Calculations on CdNp2O9Rb3 in P3m1 with r2SCAN+U yield a minimum Np–O interatomic distance of 1.96 angstrom, a minimum Cd–O interatomic distance of 2.29 angstrom and a minimum Rb–O interatomic distance of 3.00 angstrom.
With r2SCAN+U, we obtain for Cr2LiO4 in Fd-3m a minimum Cr–O interatomic distance of 1.95 angstrom and a minimum Li–O interatomic distance of 1.96 angstrom.
With DFT (r2SCAN), we obtain for BaCu2Sb2 in I4/mmm a minimum Cu–Sb interatomic distance of 2.65 angstrom and a minimum Ba–Sb interatomic distance of 3.62 angstrom.
Calculations on AlAuLa in P-6m2 with DFT (r2SCAN) yield a minimum Au–Al interatomic distance of 2.69 angstrom, a minimum La–Al interatomic distance of 3.19 angstrom and a minimum La–Au interatomic distance of 3.29 angstrom.
Calculations on Al2NiPd6 in Fmmm with DFT (r2SCAN) yield a minimum Pd–Al interatomic distance of 2.52 angstrom and a minimum Ni–Pd interatomic distance of 2.58 angstrom.
With r2SCAN+U, we obtain for AgCrF6Zn in P-31c a minimum Cr–F interatomic distance of 1.92 angstrom, a minimum Zn–F interatomic distance of 2.04 angstrom and a minimum Ag–F interatomic distance of 2.46 angstrom.
Calculations on Hf2In in I4/mmm with DFT (r2SCAN) yield a minimum Hf–In interatomic distance of 3.05 angstrom.
With r2SCAN+rVV10, we obtain for HgO2 in C2/m an O–O nearest-neighbor distance of 1.46 angstrom and a minimum Hg–O interatomic distance of 2.06 angstrom.
Calculations on Cu3NiPt4 in I4/mmm with DFT (r2SCAN) yield a minimum Ni–Pt interatomic distance of 2.62 angstrom and a minimum Pt–Cu interatomic distance of 2.62 angstrom.
Calculations on NiAs-type TeZr with DFT (r2SCAN) yield a minimum Zr–Te interatomic distance of 2.93 angstrom.
With r2SCAN+rVV10, we obtain for Ba4AsPBr2 in P2/m a minimum Ba–P interatomic distance of 3.19 angstrom, a minimum Ba–As interatomic distance of 3.22 angstrom and a minimum Ba–Br interatomic distance of 3.48 angstrom.
With r2SCAN+rVV10, we obtain for AsSbSr3 in P21/c a minimum Sr–As interatomic distance of 3.04 angstrom and a minimum Sr–Sb interatomic distance of 3.33 angstrom.